Simulation summary

Compound; Symmetry; System; Functional; Remark; Result; experimental value
NbMn₂; P6₃/mmc, No. 194; -1.5% uniaxial strain along [11-20]; PBEsol; -; net spin moment 0.21 μB/atom; -
TaNb₅C₃N₃; Cm, No. 8; -; SevenNet-0 (machine-learned potential); -; V/N 11.2 Å³/atom; -
WO₂Cl; P4/mmm, No. 123; +1.6% biaxial strain in the (001) plane; LDA; doubtful; near-Fermi-level density of states (DOS, window half-width ≈ 0.2 eV) 0.325 states/eV per atom; -
YIn2N3; P-3m1; -; LDA; doubtful: it includes the strain energy of another functional's geometry; E_f -0.73 eV atom⁻¹; -
ordered Hf₀.₅Ti₀.₅O₂; I4̄m2, No. 119; +1.6% biaxial strain in the (001) plane; LDA; -; "strain energy 5.739 meV/atom; mean in-plane stress σ∥ (positive = tensile) 4.867 GPa"; -
MgCdZnO₃; P3m1, No. 156; +0.75% uniaxial strain along [1-100]; GLLB-SC; doubtful; hole conductivity effective mass (directional harmonic mean) 1.300 mₑ; -
Bi₂RuFeO₆; R3, No. 146; -; r2SCAN; -; "near-Fermi-level density of states (DOS, window half-width ≈ 0.2 eV) 0.358 states/eV per atom; spin polarisation of the electronic states near the Fermi level -99.98 %; largest single-site spin moment (m_max) 3.935 μ_B"; -
Ta₅HfC₃Si₃; Cm, No. 8; -; PBEsol; -; average Hf-site bond length (2 nearest neighbors) 2.196 angstrom; -
ordered CdSe₀.₅Te₀.₅; R3̄m, No. 166; -2.4% biaxial strain in the (0001) plane; PBEsol; -; "unit cell dimension a 3.992 angstrom; cell parameter along the c axis 20.96 angstrom; mass per unit volume 7.431 g/cm3; mean nearest-neighbor separation 2.855 angstrom; shortest Te–neighbor distance in the first coordination shell 2.971 angstrom; longest Te–neighbour distance in the first coordination sphere 2.971 angstrom"; -
NbC; P63/mmc; -; PBE; -; E_f -0.51 eV atom⁻¹; NbC (cubic face-centered, Fm-3m): formation enthalpy -33.7 kcal/mol
SnSiO4; P2; +2% uniaxial strain along [010]; r2SCAN; -; electron effective mass 0.49 mₑ; -
YSc2N3; P21/m; -; r2SCAN; doubtful: it includes the strain energy of another functional's geometry; total-energy difference E − E(ordered P2/m) -17.24 meV/atom; -